DFT results

| formula | space group | case | theory | remark | energy of formation [eV] |
|---|---|---|---|---|---|
| Sr<sub>2</sub>Au<sub>2</sub>Al | C2/m | neutral Al-site vacancy (V<sub>Al</sub>), 30-atom supercell, referenced to the pure elements | vdW-DF-cx | doubtful: it includes the strain energy of another functional's geometry | 1.28 |
| V<sub>2</sub>Cr<sub>3</sub> | I4/mmm | neutral antisite Cr on the vanadium sublattice (Cr<sub>V</sub>), supercell of 25 atoms, under vanadium-rich conditions | AM05 | doubtful: it includes the strain energy of another functional's geometry | 0.33 |
| MgLaPtGe<sub>2</sub> | I-4m2 | neutral antisite La on the Mg sublattice (La<sub>Mg</sub>), 25-atom supercell, referenced to the pure elements | r²SCAN | - | 1.14 |
| CaHfV<sub>2</sub>O<sub>8</sub> | I-4m2 | neutral vanadium-site vacancy (v<sub>V</sub>) (site 1 of 2), 36-atom supercell, referenced to the pure elements | optB88-vdW | doubtful: it includes the strain energy of another functional's geometry | 13.07 |
| Y<sub>3</sub>NiAl<sub>3</sub>Ge<sub>2</sub> | P31m | neutral Y-site vacancy (V<sub>Y</sub>), 27-atom supercell, referenced to the pure elements | HSE06 | doubtful: it includes the strain energy of another functional's geometry | 3.19 |
| Cd<sub>5</sub>HgSSe<sub>5</sub> | R3 | neutral native Cd interstitial (Cd<sub>i</sub>), 24-atom supercell, referenced to the pure elements | SevenNet-0 (machine-learned potential) | - | 0.82 |
| MgAs<sub>2</sub>O<sub>6</sub> | P-31m | neutral O-site vacancy (V<sub>O</sub>), 27-atom supercell, referenced to the pure elements | PBEsol | - | 3.86 |
| MnAu2Ga | Pmmm | neutral Ga-on-Mn antisite, 32-atom cell, from the pure elements | PET-OMat-S (machine-learned potential) | - | -0.01 |
| CaCu<sub>2</sub>Zn<sub>9</sub> | P6/mmm | neutral Cu-site vacancy (V<sub>Cu</sub>), 36-atom supercell, referenced to the pure elements | LDA | doubtful: it includes the strain energy of another functional's geometry | 1.35 |
| CaZrN2 | R-3m | neutral N vacancy, 28-atom cell, from the pure elements | r²SCAN | - | 3.79 |
| ZnCr<sub>2</sub>Te<sub>4</sub> | Fd-3m | neutral antisite Zn on the Cr sublattice (Zn<sub>Cr</sub>), 28-atom supercell, referenced to the pure elements | HSE06 | doubtful: it includes the strain energy of another functional's geometry | 1.20 |
| Hf<sub>6</sub>GaBi<sub>2</sub> | P-62m | neutral Hf-site vacancy (V<sub>Hf</sub>) (11-fold site), 27-atom supercell, referenced to the pure elements | r2SCAN+SOC | doubtful: it includes the strain energy of another functional's geometry | 1.86 |
| Co<sub>3</sub>Si | Pm-3m | neutral Si-site vacancy (V<sub>Si</sub>), supercell of 32 atoms, under cobalt-rich conditions | PET-OMat-S (machine-learned potential) | - | 2.46 |
| Sc<sub>5</sub>Ga<sub>2</sub>Si | Fmmm | neutral antisite Ga on the Sc sublattice (Ga<sub>Sc</sub>) (14-fold site), 32-atom supercell, referenced to the pure elements | MS0 | doubtful: it includes the strain energy of another functional's geometry | -0.04 |
| Cs2CaH4 | I4/mmm | neutral H vacancy (1-fold site), 35-atom cell, from the pure elements | PET-OMat-S (machine-learned potential) | - | 0.78 |
| Sr<sub>3</sub>SSe<sub>2</sub> | Immm | neutral Se-site vacancy (V<sub>Se</sub>), 30-atom supercell, referenced to the pure elements | PBEsol+D3 | doubtful: it includes the strain energy of another functional's geometry | 5.29 |